Calculated properties

crystal & system & functional & remark & result \\
\hline
Br-substituted β-Si3N4(10-10) (0.8 N nm⁻² removed from the bare surface, 3 Br added per N removed) & 1.32 nm² cell & r2SCAN+rVV10 & a rebuilt layer, which a real surface needn't reach & initial mean Bader charge of surface Si later bonded to 1 added Br 3.11 e; Q_Bader (mean, after modification) of surface Si bonded to 1 added Br 3.12 e; mean Si–N back-bond length before modification, for back bonds that stay intact, surface Si bonded to 1 of the added Br 1.688 angstrom; mean bond distance from surface Si carrying 1 added Br to its back-bonded N neighbors, intact bonds, after modification 1.734 angstrom \\
surface of amorphous InGaZnO4, initially clean, with HBr adsorbed at an areal density of 7.7 nm⁻² & 1.16 nm² cell & r2SCAN+rVV10 & a rebuilt layer, which a real surface needn't reach; one patch of a glass that a learned potential made & mean q_Bader(Zn) before modification, lifted surface Zn bonded to 2 added Br atoms 1.28 e; mean Bader charge on the modified surface, lifted Zn bonded to 2 added Br 1.18 e; mean intact Zn–O back-bond length prior to modification for a raised surface Zn atom that binds 2 added Br 1.822 angstrom; mean intact Zn–O back-bond length after modification for a raised surface Zn atom bound to 2 added Br 2.087 angstrom \\
hydroxylated α-Al2O3(1-102), with 4.1 terminal OH and 4.1 bridging OH per nm², after adsorbing 3.3 HF per nm² & 1.22 nm² cell & r2SCAN+rVV10 & the starting surface has a lower form & initial mean Bader charge of surface O later bonded to 1 added H -1.40 e; Q_Bader (mean, after modification) of surface O bonded to 1 added H -1.33 e \\
O-covered Ir(100) at a coverage of 20.4 O atoms/nm², starting from the clean surface & 1.18 nm² cell & r2SCAN+rVV10 & a rebuilt layer, which a real surface needn't reach; r2SCAN+rVV10's magnetism here may be an artefact; this coverage is unstable against its neighbours, or a lower structure was missed & mean q_Bader(Ir) before modification, lifted surface Ir bonded to 6 added O atoms -0.06 e; mean Bader charge on the modified surface, lifted Ir bonded to 6 added O 1.85 e; initial (pre-modification) average length of the surviving Ir–Ir back bonds of a lifted surface Ir that gains 6 O from the added atoms 2.711 angstrom; avg. d(Ir–Ir) of intact backbonds after modification (lifted surface Ir bound to 6 added O) 2.850 angstrom \\
4H-SiC(000-1), with one H on each top C atom, after adsorbing 6.1 H per nm² & 0.98 nm² cell & r2SCAN+rVV10 & a rebuilt layer, which a real surface needn't reach; on the hexagonally stacked one of this polytype's two terraces & initial mean Bader charge of surface C later bonded to 1 added H -2.43 e; Q_Bader (mean, after modification) of surface C bonded to 1 added H -1.70 e; mean C–Si back-bond length before modification, for back bonds that stay intact, surface C bonded to 1 of the added H 1.877 angstrom; mean bond distance from surface C carrying 1 added H to its back-bonded Si neighbors, intact bonds, after modification 1.866 angstrom \\
hydroxylated MgO(111), with 13.1 bridging OH per nm², after replacing 3.3 OH per nm² by Br & 0.92 nm² cell & r2SCAN+rVV10 & - & initial mean Bader charge of surface Mg later bonded to 1 added Br 1.75 e; Q_Bader (mean, after modification) of surface Mg bonded to 1 added Br 1.74 e; mean Mg–O back-bond length before modification, for back bonds that stay intact, surface Mg bonded to 1 of the added Br 2.067 angstrom; mean bond distance from surface Mg carrying 1 added Br to its back-bonded O neighbors, intact bonds, after modification 2.044 angstrom \\
Cl/Si(111), coverage 10.4 Cl nm⁻², adsorbed on the clean 2×2 adatom/rest-atom reconstruction & 1.53 nm² cell & r2SCAN+rVV10 & a rebuilt layer, which a real surface needn't reach & initial mean Bader charge of surface Si later bonded to 1 added Cl 0.02 e; Q_Bader (mean, after modification) of surface Si bonded to 1 added Cl 0.70 e; pre-modification average Si–Si back-bond distance (bonds that remain unbroken) at surface Si sites that bind 1 added Cl 2.388 angstrom; avg. Si-Si back bond length, modified surface, intact bonds, surface Si with 1 added Cl 2.350 angstrom \\
F-covered Au(100) at a coverage of 5.9 F atoms/nm², starting from the clean surface & 1.34 nm² cell & r2SCAN+rVV10 & - & initial mean Bader charge of surface Au later bonded to 1 added F -0.05 e; Q_Bader (mean, after modification) of surface Au bonded to 1 added F 0.25 e; pre-modification average Au–Au back-bond distance (bonds that remain unbroken) at surface Au sites that bind 1 added F 2.891 angstrom; avg. Au-Au back bond length, modified surface, intact bonds, surface Au with 1 added F 2.892 angstrom \\
initially adsorbate-free hexagonal La2O3(0001) bearing 3.3 adsorbed HCl per nm² & 1.20 nm² cell & r2SCAN+rVV10 & a rebuilt layer, which a real surface needn't reach & initial mean Bader charge of surface La later bonded to 1 added Cl 2.09 e; Q_Bader (mean, after modification) of surface La bonded to 1 added Cl 2.11 e; mean La–O back-bond length before modification, for back bonds that stay intact, surface La bonded to 1 of the added Cl 2.529 angstrom; mean bond distance from surface La carrying 1 added Cl to its back-bonded O neighbors, intact bonds, after modification 2.523 angstrom \\
initially bare Cu2O(111), after adsorbing 0.8 HBr per nm² & 1.24 nm² cell & r2SCAN+rVV10 & a rebuilt layer, which a real surface needn't reach; its electronic state is in doubt & initial mean Bader charge of surface Cu later bonded to 1 added Br 0.32 e; Q_Bader (mean, after modification) of surface Cu bonded to 1 added Br 0.52 e; mean length of the intact back bonds to Cu, O before the modification (surface Cu bonded to 1 Br of the added atoms) 2.370 Å; mean length of the intact back bonds to Cu, O after the modification (surface Cu bonded to 1 Br of the added atoms) 2.648 Å \\
initially bare rutile-phase GeO2(110) with O replaced by F (2 F per O) at an areal density of 5.6 O nm⁻² & 1.07 nm² cell & r2SCAN+rVV10 & sensitive to the slab's thickness & initial mean Bader charge of surface Ge later bonded to 1 added F 2.53 e; Q_Bader (mean, after modification) of surface Ge bonded to 1 added F 2.63 e; mean Ge–O back-bond length before modification, for back bonds that stay intact, surface Ge bonded to 1 of the added F 1.852 angstrom; mean bond distance from surface Ge carrying 1 added F to its back-bonded O neighbors, intact bonds, after modification 1.918 angstrom \\
O/Si0.5Ge0.5(100)-p(2×2) (buckled dimers) at 13.1 O nm⁻², from the clean surface & 1.23 nm² cell & r2SCAN+rVV10 & a rebuilt layer, which a real surface needn't reach; one random arrangement of the alloy & mean q_Bader(Si) before modification, lifted surface Si bonded to 3 added O atoms 0.21 e; mean Bader charge on the modified surface, lifted Si bonded to 3 added O 2.79 e \\
I-covered Ru(0001) at a coverage of 4.0 I atoms/nm², starting from the clean surface & 0.76 nm² cell & r2SCAN+rVV10 & - & initial mean Bader charge of surface Ru later bonded to 1 added I -0.06 e; Q_Bader (mean, after modification) of surface Ru bonded to 1 added I 0.02 e; pre-modification average Ru–Ru back-bond distance (bonds that remain unbroken) at surface Ru sites that bind 1 added I 2.656 angstrom; avg. Ru-Ru back bond length, modified surface, intact bonds, surface Ru with 1 added I 2.661 angstrom \\